{"formula": "alpha-Al2O3", "case": "Sb_Al, uncharged", "xc": "HSE", "on-site spring constant k_min of antimony in the most compliant direction [eV/Å²]": 17.1, "intermediate principal on-site spring constant k_mid of antimony [eV/Å²]": 23.8, "Sb self-force constant along the stiffest principal axis [eV/Å²]": 23.8}
{"formula": "zinc-blende InP", "case": "Sb_In, q = +2", "xc": "r²SCAN", "onsite force constant Φii of the antimony atom along any direction [eV/Å²]": 11.5}
{"formula": "zinc-blende BP", "case": "Sb_P, uncharged", "xc": "HSE", "onsite force constant Φii of the antimony atom along any direction [eV/Å²]": 24.3}
{"formula": "zinc-blende Ge0.5Si0.5", "sg": "F-43m, No. 216", "case": "Sb_Si, ordered model, q = +1", "xc": "HSE", "onsite force constant Φii of the antimony atom along any direction [eV/Å²]": 12.5}
{"formula": "zinc-blende AlP", "sg": "F-43m, No. 216", "case": "Sb_Al, q = +2", "xc": "GGA-PBEsol", "onsite force constant Φii of the antimony atom along any direction [eV/Å²]": 12.8}
{"formula": "diamond (C)", "case": "Sb_C, q = +1", "xc": "r²SCAN", "onsite force constant Φii of the antimony atom along any direction [eV/Å²]": 60.6}
{"formula": "α-Ga2O3", "sg": "R-3c", "case": "Sb on Ga's site, neutral", "xc": "GGA-PBEsol", "on-site spring constant k_min of antimony in the most compliant direction [eV/Å²]": 13.6, "intermediate principal on-site spring constant k_mid of antimony [eV/Å²]": 18.0, "Sb self-force constant along the stiffest principal axis [eV/Å²]": 18.0}
{"formula": "wurtzite AlN", "sg": "P63mc, No. 186", "case": "Sb_Al, q = -2", "xc": "GGA-PBEsol", "remark": "from a small supercell, whose images affect the defect strongly", "on-site spring constant k_min of antimony in the most compliant direction [eV/Å²]": 13.4, "intermediate principal on-site spring constant k_mid of antimony [eV/Å²]": 14.2, "Sb self-force constant along the stiffest principal axis [eV/Å²]": 14.5}